First-principles data

monoclinic MoSe₄Ti (space group Cm)
functional: r2SCAN+D3(BJ)
formation energy: -0.9 eV per atom

hexagonal GaMgZn (space group P-6m2), silver substitutional on zinc, 1 in every 12 substituted
functional: hybrid DFT (HSE06)
density of states within about 0.4 eV of the Fermi level: 0.269 states/eV per atom

tetragonal aluminium niobate (space group I4₁md), (100) facet, 9.7 Å thin film
functional: vdW-DF2
electron affinity: 5.8 eV

tetragonal MgSn₃ (space group I4/mmm), neutral tin vacancy (site 2 of 2), Mg-rich case, periodic cell with 32 atoms
functional: SevenNet-0 (machine-learned potential)
formation energy: 0.1 eV